First-principles data

PBEsol gives tetragonal Pb2HfTiO6 [P4mm] a calculated band gap Eg of 1.63 eV.